Relaxed structures from a DFT study of an ordered alloy with Y on 1 of 2 Al sites in AlN (P63mc); wurtzite structure, neutral AlYN2 cell of symmetry P3m1, Y fills whole (0001) planes, in shear on (10-10) along [-12-10]

They can include metastable forms, forms that only their symmetry keeps from distorting, and reference structures, such as a clean host or a free molecule. Many lattices were held, and may come from another functional.

The crystal with its guest (AlYN2), relaxed in r2SCAN with the lattice free:
{"group": "P3m1", "cell": {"a": 3.465, "c": 5.481}, "sites": [["Al", "1c", "2/3", "1/3", 0.5064], ["N", "1b", "1/3", "2/3", 0.4157], ["N", "1c", "2/3", "1/3", 0.844], ["Y", "1b", "1/3", "2/3", 0.9879]]}

The crystal with its guest (1 Al, 2 N and 1 Y atoms), relaxed in RPBE with its shear strain held at 20.13% and its other strains free:
4
Lattice="-1.165 0.035 3.1506 3.5536 0 0 -0.0505 5.3947 0" pbc="T T T"
N 1.825 2.218 0.946
Y 2.033 5.303 1.001
N 0.281 4.629 2.146
Al 0.498 2.777 2.208

The crystal with its guest (1 Al, 2 N and 1 Y atoms), relaxed in RPBE with its shear strain held at 23.63% and its other strains free:
4
Lattice="-1.0652 0.046 3.1822 3.5667 0 0 0.0007 5.3774 0" pbc="T T T"
N 1.841 2.195 0.926
Y 2.142 5.283 0.996
N 0.388 4.635 2.182
Al 0.635 2.788 2.261
